Task: estimate the r²SCAN result for In2CuGa3O6 (C2/m) (+3% biaxial strain in the (001) plane).
Answer: lattice constant a 5.305 Å, lattice constant b 9.161 Å, lattice constant c 6.521 Å, density 6.507 g/cm³, mean distance to the nearest neighbour 2.018 Å and shortest distance from O to its first shell of neighbours 1.966 Å

Q: What does r²SCAN give for InGa₂BP₄ (R3m)?
A: The lattice constant a is 3.781 Å, the lattice constant c is 37.61 Å, the density is 4.161 g/cm³, the mean distance to the nearest neighbour is 2.243 Å, the shortest distance from B to its first shell of neighbours is 1.956 Å and the longest distance from B to its first shell of neighbours is 1.956 Å.